{"compound": "(121)-oriented Li3CuS2 surface", "space_group": "Ibam", "method": "r2SCAN+rVV10", "VBM depth below vacuum [eV]": 4.29}
{"compound": "(0001)-oriented Bi2SnTe4 surface", "space_group": "R-3m", "method": "r2SCAN+rVV10", "VBM depth below vacuum [eV]": 5.26}
{"compound": "(10-1)-oriented ferric titanate surface", "space_group": "C2/c", "method": "DFT-r2SCAN", "VBM depth below vacuum [eV]": 6.58}
{"compound": "(001)-oriented BiInTe surface", "space_group": "Pnma", "method": "DFT-r2SCAN", "VBM depth below vacuum [eV]": 5.26}
{"compound": "(120)-oriented Y2TeO6 surface", "space_group": "P212121", "method": "DFT-r2SCAN", "VBM depth below vacuum [eV]": 6.24}
{"compound": "(0001)-oriented ilmenite-type zinc metastannate surface", "space_group": "R-3", "method": "DFT-r2SCAN", "VBM depth below vacuum [eV]": 7.06}
{"compound": "(001)-oriented KCoO2 surface", "space_group": "P4/nmm", "method": "DFT-r2SCAN", "VBM depth below vacuum [eV]": 2.92}
{"compound": "(110)-oriented SrTa2N4 surface", "space_group": "Cmcm", "method": "DFT-r2SCAN", "VBM depth below vacuum [eV]": 4.65}
{"compound": "(110)-oriented CuCdAlS3 surface", "space_group": "C2221", "method": "DFT-r2SCAN", "VBM depth below vacuum [eV]": 5.33}
{"compound": "(001)-oriented AgIn3As2Se2 surface", "space_group": "P-4m2", "method": "r2SCAN+rVV10", "VBM depth below vacuum [eV]": 5.84}
{"compound": "(-113)-oriented Ca4TiN4 surface", "space_group": "P-1", "method": "r2SCAN+rVV10", "VBM depth below vacuum [eV]": 2.95}
{"compound": "Ca3Al2Sb4", "space_group": "Pnnm", "system": "(100) surface", "method": "DFT-r2SCAN", "VBM depth below vacuum [eV]": 3.68}
{"compound": "(011)-oriented TlIn2GaSe4 surface", "space_group": "I222", "method": "r2SCAN+rVV10", "VBM depth below vacuum [eV]": 4.55}
{"compound": "(001)-oriented CsFe2As2 surface", "space_group": "I4/mmm", "method": "DFT-r2SCAN", "VBM depth below vacuum [eV]": 1.04}
{"compound": "(11-20)-oriented Ag3Mg2SbO6 surface", "space_group": "R-3c", "method": "DFT-r2SCAN", "VBM depth below vacuum [eV]": 5.47}
{"compound": "(010)-oriented SrAg2GeSe4 surface", "space_group": "I222", "method": "r2SCAN+rVV10", "VBM depth below vacuum [eV]": 5.31}
{"compound": "Bi4O5I2", "space_group": "P21/c", "system": "(100) surface", "method": "r2SCAN+rVV10", "VBM depth below vacuum [eV]": 6.81}
{"compound": "(100)-oriented Mg2NiTa2O8 surface", "space_group": "C2/c", "method": "DFT-r2SCAN", "VBM depth below vacuum [eV]": 5.21}
{"compound": "(110)-oriented ordered Mg0.5Hg0.5Se surface", "space_group": "I-42d", "method": "r2SCAN+rVV10", "VBM depth below vacuum [eV]": 6.09}
{"compound": "Ho2S3", "space_group": "R-3c", "system": "(0001) surface", "method": "r2SCAN+rVV10", "remark": "4f levels left out", "VBM depth below vacuum [eV]": 7.68}
{"compound": "(010)-oriented ruthenium tetracarbonyl surface", "space_group": "Ibam", "method": "r2SCAN+rVV10", "VBM depth below vacuum [eV]": 5.74}
{"compound": "(10-1)-oriented Ca3Al2P4 surface", "space_group": "C2/c", "method": "DFT-r2SCAN", "VBM depth below vacuum [eV]": 4.34}
{"compound": "Sn2TeS", "space_group": "P21/m", "system": "(001) surface", "method": "r2SCAN+rVV10", "VBM depth below vacuum [eV]": 4.16}
{"compound": "NiSb2O4", "space_group": "P42/mbc", "system": "(110) surface", "method": "r2SCAN+U", "VBM depth below vacuum [eV]": 6.21}
{"compound": "(010)-oriented wurtz-kesterite Li2ZnSnSe4 surface", "method": "r2SCAN+rVV10", "VBM depth below vacuum [eV]": 6.20}
{"compound": "(110)-oriented Zr3WN6 surface", "space_group": "Cmc21", "method": "DFT-r2SCAN", "VBM depth below vacuum [eV]": 5.43}
{"compound": "(0001)-oriented manganese orthotellurate surface", "space_group": "R-3", "method": "r2SCAN+U", "VBM depth below vacuum [eV]": 4.44}
{"compound": "(010)-oriented K2Zn3SiAs4 surface", "space_group": "C222", "method": "DFT-r2SCAN", "VBM depth below vacuum [eV]": 1.96}
{"compound": "Ba2FeO4", "space_group": "P21/c", "system": "(001) surface", "method": "DFT-r2SCAN", "VBM depth below vacuum [eV]": 3.15}
{"compound": "(001)-oriented stannite-type Cu2CdSiTe4 surface", "method": "DFT-r2SCAN", "VBM depth below vacuum [eV]": 4.79}
{"compound": "(001)-oriented potassium tetrafluoroaluminate surface", "space_group": "P4/mbm", "method": "r2SCAN+rVV10", "VBM depth below vacuum [eV]": 6.66}
{"compound": "(111)-oriented MnTaO4 surface", "space_group": "P-1", "method": "DFT-r2SCAN", "VBM depth below vacuum [eV]": 6.31}